Calculated properties

Within HSE06 hybrid DFT, the interstitial N₂ molecule in InGaZnO₄ (amorphous) (averaged over sites bordering voids) (remark: a learned potential made the glass; not checked against measurements; a lower hop is often missed; one hop doesn't show how mobile it is) is found to have a lowest single-hop migration barrier of N₂ in charge state 0 of 1.68 eV.

fluorine substituting for oxygen in amorphous indium zinc oxide with In:Zn = 1:2 (mean of the values at the individual sites) was studied in r2SCAN meta-GGA (remark: a learned potential made the glass; not checked against measurements; a lower hop is often missed; one hop doesn't show how mobile it is), where its lowest F hopping barrier, q = +1 equals 1.17 eV.